1. Sn2Zr2Se7Te (Pm): PET-OMat-S (machine-learned potential) (remark: doubtful: it includes the strain energy of another functional's geometry) ΔH_f -0.75 eV per atom
2. C11H24Cl6Al2Te2 (P-1): rVV10 ΔH_f -0.44 eV per atom
3. DyPd2Pb (Fm-3m): MACE-MPA-0 (machine-learned potential) ΔH_f -0.71 eV per atom
4. Na2CuBi3ZrS8 (C2/m, No. 12): HSE06 ΔH_f -0.80 eV per atom